DFT (PBEsol) predicts that K4Na2Al2As3P (Cm) (remark: doubtful: it includes the strain energy of another functional's geometry) has a mixing energy relative to K2NaAlAs2 and K2NaAlP2 in the Ibam structure of 0.941 meV per atom.